Calculated properties

We ran r2SCAN+rVV10 on the etch step (*Ge)(*Si)GeF2 + HF(g) + H2O(g) → (*Si)GeF3 + *GeH + H2O(g) (HF breaking the Ge-Ge back bond, with H2O as the proton's relay; once the site has reacted with 1 HF) on Si0.5Ge0.5(100)-(2×1), with one H on each dimer atom (at the Ge that starts bonded to F at 1.75, F at 1.77, Si at 2.39 and Ge at 2.42 Å, whose 2.42 Å bond breaks, 1.22 nm² cell) (remark: one random arrangement of the alloy) and found that its change in the cell's outward dipole (at the transition state, from the surface before the step) is 0.37 e Å, its Hirshfeld charge of the reacting F atom (at the transition state) is -0.22 e, its Hirshfeld charge of the reacting O atom (at the transition state) is -0.11 e and its change in the cell's outward dipole (after the step, with any gaseous product gone, from the surface before the step) is -0.12 e Å. When a pair made of a substitutional Nb impurity at the Zr site and a vacant Zr site (NbZr–VZr) in monoclinic ZrO₂ (charge -3, atom: O with 1 Nb at 1.86 Å and 1 Zr at 2.03 Å, 1.9 Å from the defect) is calculated with r2SCAN ΔSCF (remark: such values missed their lab check), the core-level O 1s binding-energy shift (relative to the same site in the perfect crystal) is -0.62 eV, the core-level O 1s binding-energy shift (relative to the mean over O's sites in the perfect crystal) is -0.85 eV, the initial-state part of the O 1s shift (relative to the same site in the perfect crystal) is -0.36 eV and the final-state (screening) part of the O 1s shift (relative to the same site in the perfect crystal) is -0.26 eV. We ran DFT-PBEsol on the band of the bend of CH bonded to two C and Hf (mixed with the C-C stretch of CH bonded to two C and Hf; the 3rd highest in wavenumber of 5 such; 2 modes per cell) at the reacting site after the step O-Hf(C5H5)(NMe2)(OH)* + H2O → O-Hf(C5H5)(OH)2* + HNMe2 (earlier: HfCp(NMe2)3 binds at O-H and loses NMe2 as HNMe2, then H2O replaces the grafted group's NMe2 with OH, releasing HNMe2) on α-cristobalite SiO2(101) with 4.9 single silanols per nm² (1.6 nm² cell) (remark: such values missed their lab check in r2SCAN+rVV10; the product may have lower forms) and found that its harmonic wavenumber (intensity-weighted mean) is 1005 cm-1. When H₃PO₄-facilitated water attack on cluster-modeled SiCN (Si(NH₂)₃-NHSi(CH₃)₃) with Si-N bond rupture in an aqueous medium (3 added explicit waters, c(etchant) = 1 mol/L, along the associative path) is calculated with PBE0-D3(BJ)/SMD//B3LYP-D4 (remark: this method missed its lab check; the change with temperature is unreliable; probably overstates the barrier, as another protonated group would leave first; another of the molecules may react from a side branch more easily; rough, as its top isn't a saddle; ωB97M-V's Si-N barriers are far below those from measured etch rates), the log10 of the Eyring rate per bond in s⁻¹ (80 °C, 1 mol/L of etchant) is 6.8 and the log10 of the Eyring rate per bond in s⁻¹ (160 °C, 1 mol/L of etchant) is 8.3. We ran r2SCAN on r2SCAN+rVV10 geometries on a surface O atom (bonded to 3 Zn, and to In of the adsorbate; level with the adsorbate-free surface's top heavy atom) beside the adsorbed product of the step O-H* + InCp → O-In* + CpH on (0001) face of wurtzite-structure ZnO after hydroxylation, carrying 5.6 OH bridges per nm² (θ = 0.92 nm⁻²) (remark: the slab has an unscreened polarization field; the product may have lower forms) and found that its Bader charge of O (ground state) is -1.26 e and its Bader charge of O (with the core hole, counting its charge) is -0.82 e. We ran r2SCAN+rVV10 on the clean SrO-terminated tetragonal SrTiO₃(001) surface after substitution of 2.5 O nm⁻² by 2 Cl each (simulation cell with a 1.21 nm² cross-section parallel to the surface) (remark: a rebuilt layer, which a real surface needn't reach) and found that its number of broken back bonds in the cell is 7. We ran r2SCAN+rVV10 on the reaction Ga(CH3)3(g) → Ga(CH3)2* + CH3* (dissociative adsorption; Ga(CH3)2 goes to the Ge atom and CH3 to the Sn atom) at neighbouring atoms of two dimers in one row (bare Ge and bare Sn) on H-terminated Ge(001)-(2×1) except at the reaction site (cell cross-section 2.56 nm² parallel to the surface) and found that its zero-point correction to the adsorption energy before reaction is 0.00 eV and its zero-point correction to the reaction energy (from the separated reactants to the product) is 0.03 eV. When the reaction ZrCpCl3* + SiI3* → ZrCpCl2* + SiClI3* on Si-terminated ZrSi2(021) (axes c < a < b) is calculated with harmonic transition-state theory on rev-vdW-DF2 (remark: this method missed its lab check on barriers; the saddle has no imaginary mode on a rigid slab; close to its periodic image, so may depend on the cell's size; a lower path, on which other bonds change too, may exist), the log10 of the forward rate constant in s⁻¹ (200 °C, per site at unit coverages) is 0.6, the log10 of the forward rate constant in s⁻¹ (300 °C, per site at unit coverages) is 2.6, the log10 of the forward rate constant in s⁻¹ (400 °C, per site at unit coverages) is 3.9 and the log10 of the backward rate constant in s⁻¹ (300 °C, per site at unit coverages) is 7.1.